SnWS4 in Imma, No. 74 (biaxially strained by +1.5% in the (001) plane, cell otherwise fixed) was studied in GGA-PBE, where its calculated band gap equals 0.0 eV.